DFT results

compound & method & remark & P interstitial(cy) migration barrier along [001] [eV] & P interstitial(cy) migration barrier along [1$\bar{3}$0] [eV] \\
\hline
P diffusion along the Σ5 (310)[001] symmetric tilt grain boundary in fcc Ir & PBEsol & the same calculation in r2SCAN missed its lab check & 1.77 & 1.80 \\